Crystal	Case	Theory	Remark	Result
Rh(CH2CHCH)_ads → Rh_ads + CH2CHCH_ads on rhodium (211)	-	optB88-vdW//rev-vdW-DF2	the same calculation in rev-vdW-DF2 missed its lab check; the saddle has no imaginary mode on a rigid slab	activation energy from the adsorbed reactant 0.43 eV
clean (0001) surface of ruthenium	reaction Ru(tmm)(CO)3 → C7H5O3Ru* + H* (by C-H scission; Ru(tmm)(CO)3 = tricarbonyl(trimethylenemethane)ruthenium) at a full inhibitor layer of CF3COOH (bound by CF3COOH → C2O2F3* + ½ H2; 6.3 per nm²), less one molecule per cell,, supercell area 1.57 nm², p_gas = 10 Pa	transition-state theory on rev-vdW-DF2//r2SCAN+rVV10	not checked against measurements; from a constrained structure, not a true saddle; the inhibitors move aside, over an unknown barrier; the top may be a constrained point on the way into the layer; with estimated vibrations	log10 of the net rate per site in s⁻¹ at 150 °C, for this reaction in the absence of competing ones -29.9; log10 of the net rate per site in s⁻¹ at 250 °C, for this reaction in the absence of competing ones -24.5; log10 of the net rate per site in s⁻¹ at 350 °C, for this reaction in the absence of competing ones -20.8